{"compound": "NiSrGe", "space_group": "Pnma", "system": "(001) surface plane, Sr-terminated, with Ge beneath", "method": "r2SCAN", "scalar surface stress ½ Tr f (positive if tensile) [N/m]": 0.6}
{"compound": "Ti5TlSe8", "space_group": "C2/m", "system": "(20-1) surface plane, terminated by a half layer of Tl, with Se beneath", "method": "r2SCAN", "scalar surface stress ½ Tr f (positive if tensile) [N/m]": 0.1}
{"compound": "ZrSe3", "space_group": "Cmcm", "system": "(130) surface plane, Se-terminated, with Se (out of ZrSe), Zr (out of ZrSe), Se and Se beneath", "method": "r2SCAN+rVV10", "scalar surface stress ½ Tr f (positive if tensile) [N/m]": 0.3}
{"compound": "NiSc2GeSi", "space_group": "C2/m", "system": "(010) surface plane, NiSc2GeSi-terminated, with NiSc2GeSi beneath", "method": "r2SCAN", "scalar surface stress ½ Tr f (positive if tensile) [N/m]": 1.2}
{"compound": "Sn5Co2La4", "space_group": "C2/m", "system": "(10-1) surface plane, Sn-terminated, with La beneath", "method": "r2SCAN", "scalar surface stress ½ Tr f (positive if tensile) [N/m]": 1.2}
{"compound": "La4Zr3O12", "space_group": "P-1", "system": "(010) surface, ending in O over ZrO", "method": "r2SCAN", "scalar surface stress ½ Tr f (positive if tensile) [N/m]": -0.9}
{"compound": "Sc5O7", "space_group": "C2/m", "system": "(101) surface plane, O-terminated, with O and O beneath", "method": "r2SCAN", "scalar surface stress ½ Tr f (positive if tensile) [N/m]": 1.7}
{"compound": "8H-SiC", "space_group": "P6_3mc", "system": "(10-10) surface plane, terminated by SiC (out of Si3C3), with Si2C2 (out of Si3C3) and Si2C2 beneath", "method": "r2SCAN", "scalar surface stress ½ Tr f (positive if tensile) [N/m]": -1.1}